Co$_2$CuAl$_3$(110) surface (space group P4/mmm, no. 123), 8.0 Å slab | DFT (r2SCAN) | mean distance to the nearest neighbour: 2.426 Å | distance between the film's outermost nuclei: 6.162 Å | shortest distance between two atoms: 2.358 Å
FrZnBi(11$\bar{2}$0) surface (space group P$\bar{6}$m2, no. 187), 11.7 Å slab | DFT (r2SCAN) | mean distance to the nearest neighbour: 3.054 Å | distance between the film's outermost nuclei: 10.08 Å | shortest distance between two atoms: 2.576 Å
LaRuNiGa$_2$(100) surface (space group P4/nmm, no. 129), 6.5 Å slab | DFT (r2SCAN) | mean distance to the nearest neighbour: 2.490 Å | distance between the film's outermost nuclei: 4.702 Å | shortest distance between two atoms: 2.343 Å
NaAg2TlSe2 (space group P-3m1), (11-20) surface, 6.7 Å film | hybrid DFT (HSE06) | mean distance to the nearest neighbour: 2.717 Å | distance between the film's outermost nuclei: 4.871 Å | shortest distance between two atoms: 2.521 Å
AgCuSn(100) surface (space group I4/mmm, no. 139), 6.2 Å slab | DFT-PBEsol | mean distance to the nearest neighbour: 2.636 Å | distance between the film's outermost nuclei: 4.136 Å | shortest distance between two atoms: 2.604 Å
BaCaZn(110) surface (space group C2/m, no. 12), 8.5 Å slab | DFT (r2SCAN) | mean distance to the nearest neighbour: 2.998 Å | distance between the film's outermost nuclei: 7.633 Å | shortest distance between two atoms: 2.440 Å
SrGeSe$_3$(001) surface (space group C2/m, no. 12), 18.8 Å slab | DFT (r2SCAN) | mean distance to the nearest neighbour: 2.499 Å | distance between the film's outermost nuclei: 17.09 Å | shortest distance between two atoms: 2.288 Å
Pt$_2$ZnGa$_2$, slab model of the (100) surface, ca. 14 Å thick, in the ordered crystal's own setting, outermost Ga sites occupied by Sn | DFT-PBEsol | mean distance to the nearest neighbour: 2.540 Å | height between the outermost atoms: 13.29 Å | distance from a replaced site to the nearest atom of the rest of the film: 2.774 Å
PdZrSb$_2$(100) surface (space group P4/nmm, no. 129), 6.3 Å slab | DFT (r2SCAN) | mean distance to the nearest neighbour: 2.791 Å | distance between the film's outermost nuclei: 4.939 Å | shortest distance between two atoms: 2.599 Å
BaSr$_2$Cu, slab model of the (11$\bar{2}$0) surface, ca. 9 Å thick, in the ordered crystal's own setting, outermost Ba sites occupied by Eu | DFT-PBEsol | mean distance to the nearest neighbour: 3.247 Å | height between the outermost atoms: 6.742 Å | distance from a replaced site to the nearest atom of the rest of the film: 4.005 Å
lithium orthoniobate(100) surface (space group I4/mmm, no. 139), 10.2 Å slab | hybrid DFT (HSE06) | mean distance to the nearest neighbour: 1.945 Å | distance between the film's outermost nuclei: 9.373 Å | shortest distance between two atoms: 1.828 Å
NiTi(100) surface (space group Pnma, no. 62), 10.2 Å slab | DFT (r2SCAN) | mean distance to the nearest neighbour: 2.467 Å | distance between the film's outermost nuclei: 9.360 Å | shortest distance between two atoms: 2.435 Å
Sc2Fe2CSn2 (space group C2/m), (010) surface, 6.7 Å film | DFT (r2SCAN) | mean distance to the nearest neighbour: 2.174 Å | distance between the film's outermost nuclei: 5.426 Å | shortest distance between two atoms: 1.818 Å
Ca3La2 (space group R-3m), (11-20) surface, 7.5 Å film | DFT (r2SCAN) | mean distance to the nearest neighbour: 3.593 Å | distance between the film's outermost nuclei: 5.831 Å | shortest distance between two atoms: 3.157 Å
TiCoSn(010) surface (space group Pnma, no. 62), 8.1 Å slab | DFT (r2SCAN) | mean distance to the nearest neighbour: 2.391 Å | distance between the film's outermost nuclei: 6.445 Å | shortest distance between two atoms: 2.272 Å
SrInP, slab model of the (100) surface, ca. 7 Å thick, in the ordered crystal's own setting, outermost Sr sites occupied by Ca | DFT-PBEsol | mean distance to the nearest neighbour: 2.602 Å | height between the outermost atoms: 5.636 Å | distance from a replaced site to the nearest atom of the rest of the film: 2.663 Å
NaCl-type barium polonide(110) surface, 7.5 Å slab | hybrid DFT (HSE06) | mean distance to the nearest neighbour: 3.537 Å | distance between the film's outermost nuclei: 5.091 Å | shortest distance between two atoms: 3.481 Å
ruthenium trioxide(11$\bar{2}$0) surface (space group P6$_3$22, no. 182), 9.4 Å slab | DFT (r2SCAN) | mean distance to the nearest neighbour: 1.807 Å | distance between the film's outermost nuclei: 9.785 Å | shortest distance between two atoms: 1.667 Å
NbNiCuAl(110) surface (space group F$\bar{4}$3m, no. 216), 8.5 Å slab | DFT (r2SCAN) | mean distance to the nearest neighbour: 2.488 Å | distance between the film's outermost nuclei: 7.182 Å | shortest distance between two atoms: 2.401 Å
NbPt$_2$(110) surface (space group Immm, no. 71), 9.1 Å slab | DFT (r2SCAN) | mean distance to the nearest neighbour: 2.674 Å | distance between the film's outermost nuclei: 7.003 Å | shortest distance between two atoms: 2.659 Å
TiVO$_4$(110) surface (space group Pmc2$_1$, no. 26), 10.4 Å slab | hybrid DFT (HSE06) | mean distance to the nearest neighbour: 1.765 Å | distance between the film's outermost nuclei: 8.969 Å | shortest distance between two atoms: 1.655 Å
MgCo$_4$Ge$_6$(001) surface (space group I$\bar{4}$2m, no. 121), 12.9 Å slab | DFT (r2SCAN) | mean distance to the nearest neighbour: 2.350 Å | distance between the film's outermost nuclei: 12.41 Å | shortest distance between two atoms: 2.227 Å
NiSbAs(100) surface (space group Pmn2$_1$, no. 31), 9.3 Å slab | DFT (r2SCAN) | mean distance to the nearest neighbour: 2.349 Å | distance between the film's outermost nuclei: 7.539 Å | shortest distance between two atoms: 2.245 Å
Na$_4$InBr$_5$, slab model of the (100) surface, approximately 14 Å thick, {310} in cubic notation, with potassium replacing the outermost sodium | DFT-PBEsol | mean distance to the nearest neighbour: 2.939 Å | height between the outermost atoms: 13.41 Å | distance from a replaced site to the nearest atom of the rest of the film: 3.073 Å
TiW(010) surface (space group Cmme, no. 67), 4.5 Å slab | DFT (r2SCAN) | mean distance to the nearest neighbour: 2.621 Å | distance between the film's outermost nuclei: 2.201 Å | shortest distance between two atoms: 2.615 Å
SrSnTeO$_6$(11$\bar{2}$0) surface (space group P312, no. 149), 10.7 Å slab | hybrid DFT (HSE06) | mean distance to the nearest neighbour: 1.963 Å | distance between the film's outermost nuclei: 10.04 Å | shortest distance between two atoms: 1.798 Å
TiCl3, sheet | DFT-PBEsol | mean distance to the nearest neighbour: 2.396 Å | height between the outermost atoms: 2.802 Å | lattice constant a: 5.898 Å | mean distance from Ti to its 6 nearest neighbours: 2.396 Å
vanadium(III) oxyfluoride(100) surface (space group P4$_1$2$_1$2, no. 92), 9.2 Å slab | hybrid DFT (HSE06) | mean distance to the nearest neighbour: 1.904 Å | distance between the film's outermost nuclei: 8.947 Å | shortest distance between two atoms: 1.780 Å
ZrTiAs$_2$(11$\bar{2}$0) surface (space group P6$_3$mc, no. 186), 7.4 Å slab | DFT (r2SCAN) | mean distance to the nearest neighbour: 2.520 Å | distance between the film's outermost nuclei: 6.128 Å | shortest distance between two atoms: 2.432 Å
MnRhNiAl(110) surface (space group F$\bar{4}$3m, no. 216), 4.1 Å slab | DFT-PBEsol | mean distance to the nearest neighbour: 2.474 Å | distance between the film's outermost nuclei: 2.275 Å | shortest distance between two atoms: 2.464 Å
GdPtP(11$\bar{2}$0) surface (space group P$\bar{6}$m2, no. 187), 10.3 Å slab | DFT-PBEsol | mean distance to the nearest neighbour: 2.548 Å | distance between the film's outermost nuclei: 8.462 Å | shortest distance between two atoms: 2.333 Å
Mg$_3$PtAl$_3$Ge$_2$(10$\bar{1}$0) surface (space group P$\bar{6}$2m, no. 189), 17.5 Å slab | DFT (r2SCAN) | mean distance to the nearest neighbour: 2.618 Å | distance between the film's outermost nuclei: 16.08 Å | shortest distance between two atoms: 2.515 Å